Compound, Space group, Case, Functional, Remark, "E − E(P-3m1 order, 0% unlike pairs) [meV atom⁻¹]"
hexagonal ScTiPbN, P6_3mc, -, TM, doubtful: it includes the strain energy of another functional's geometry, 12.18
monoclinic TaPtSe4, P2/m, -, MS-B86bl, doubtful: it includes the strain energy of another functional's geometry, 93.76
trigonal TiNbAlC, P-3m1, "P-3m1-ordered, unlike-pair fraction 17%", SevenNet-0 (machine-learned potential), -, -12.53
hexagonal Ga2TeS, P-6m2, "P3m1-ordered, unlike-pair fraction 0%", B3PW91, doubtful: it includes the strain energy of another functional's geometry, -0.159